Calculated properties

r2SCAN gives Ag3Sn [Imm2] an electronic DOS at the Fermi energy of 0.27 per eV per atom.